Simulation summary

With r2SCAN+rVV10, we obtain for Al-Y-O glass (cation ratio Al:Y = 80:20) (remark: a learned potential made the glass) a ρ of 3.600 g/cm3, an E of 127.582 GPa, a mean cation coordination number of 4.846, an avg. bond length of 1.942 angstrom and a per-atom formation energy of -3.350 eV/atom.

With r2SCAN+rVV10, we obtain for boron silicon zirconium oxide glass (Si/(B+Si+Zr) = 0.28, Zr/(B+Si+Zr) = 0.11) (remark: a learned potential made the glass) a ρ of 2.38 g/cm3.